Calculations on RhAgZn2 (P4/mmm) with r2SCAN yield a resistivity–mean free path product along the worst axis of 13.0 ×10⁻¹⁶ Ω m². With r2SCAN, we obtain for CoNi (R-3m) a resistivity–mean free path product along the worst axis of 8.53 ×10⁻¹⁶ Ω m² and a spin polarization of the current of 50 %. With r2SCAN, we obtain for AgAuZn2 (P4/mmm) a resistivity–mean free path product along the worst axis of 9.54 ×10⁻¹⁶ Ω m². With r2SCAN, we obtain for Zr3Ni7As4 (C2/m) a resistivity–mean free path product along the worst axis of 38.2 ×10⁻¹⁶ Ω m². With r2SCAN, we obtain for BaPdAu (P-6m2) a resistivity–mean free path product along the worst axis of 62.6 ×10⁻¹⁶ Ω m². With r2SCAN, we obtain for Ba2MgAu3Al4 (P-4m2) a resistivity–mean free path product along the worst axis of 35.6 ×10⁻¹⁶ Ω m². With r2SCAN, we obtain for Sc2MgHf2 (R-3m) a resistivity–mean free path product along the worst axis of 205 ×10⁻¹⁶ Ω m². Calculations on W2NiRh (Pmm2) with r2SCAN yield a resistivity–mean free path product along the worst axis of 12.2 ×10⁻¹⁶ Ω m². With r2SCAN, we obtain for Pd13Te2 (P-1) a resistivity–mean free path product along the worst axis of 20.1 ×10⁻¹⁶ Ω m². Calculations on Cs2NaAu2 (C2/c) with r2SCAN yield a resistivity–mean free path product along the worst axis of 73.2 ×10⁻¹⁶ Ω m². Calculations on BiMnCr2O8 (Cmmm) with r2SCAN+U yield a resistivity–mean free path product along the worst axis of 270 ×10⁻¹⁶ Ω m² and a spin polarization of the current of 100 %. With r2SCAN, we obtain for Y3Rh2Ag (P4/mmm) a resistivity–mean free path product along the worst axis of 15.2 ×10⁻¹⁶ Ω m². Calculations on Ni2CoS6 (C2/m) with r2SCAN+rVV10 yield a resistivity–mean free path product along the worst axis of 64.6 ×10⁻¹⁶ Ω m². Calculations on ScMnAu4 (P4/mmm) with r2SCAN yield a resistivity–mean free path product along the worst axis of 21.0 ×10⁻¹⁶ Ω m². Calculations on CaPd6In5 (Cmmm) with r2SCAN yield a resistivity–mean free path product along the worst axis of 13.5 ×10⁻¹⁶ Ω m². With r2SCAN, we obtain for Ba2Pd6InAs (R-3m) a resistivity–mean free path product along the worst axis of 220 ×10⁻¹⁶ Ω m². Calculations on CaPdSn2 (Cmcm) with r2SCAN yield a resistivity–mean free path product along the worst axis of 19.9 ×10⁻¹⁶ Ω m². With r2SCAN, we obtain for La3PdSn3Ge2 (P-62m) a resistivity–mean free path product along the worst axis of 46.7 ×10⁻¹⁶ Ω m². With r2SCAN, we obtain for RbC8 (Fddd) a resistivity–mean free path product along the worst axis of 174 ×10⁻¹⁶ Ω m². Calculations on La4Mn3RuSi4 (P-4m2) with r2SCAN yield a resistivity–mean free path product along the worst axis of 48.6 ×10⁻¹⁶ Ω m² and a spin polarization of the current of 20 %. Calculations on Pd4Pt7In (P-1) with r2SCAN yield a resistivity–mean free path product along the worst axis of 12.7 ×10⁻¹⁶ Ω m² and a spin polarization of the current of 17 %. With r2SCAN, we obtain for LaNiAl11 (C2/m) a resistivity–mean free path product along the worst axis of 14.6 ×10⁻¹⁶ Ω m². Calculations on BaSr3Zn3 (R-3m) with r2SCAN yield a resistivity–mean free path product along the worst axis of 44.7 ×10⁻¹⁶ Ω m² and a spin polarization of the current of 27 %. Calculations on CaFeNiAs2 (I-4m2) with r2SCAN yield a resistivity–mean free path product along the worst axis of 79.0 ×10⁻¹⁶ Ω m².